Simulation summary

[r²SCAN molecular dynamics] Sb2Te3, lattice Sb atom given an initial recoil energy, tetradymite structure, recoiling atom with 6 Te bonds, 140-atom supercell, 0 K, at the r2SCAN+rVV10 lattice, about 3° off the reversed bond vector of one neighbour, 3° from the nearest bond, 127° from the c axis, trajectory line 0.2 Å from the Te atom 3.2 Å ahead, single trajectory, PKA energy 22.6 eV: PKA displacement at t = 864.93 fs = 0.42 Å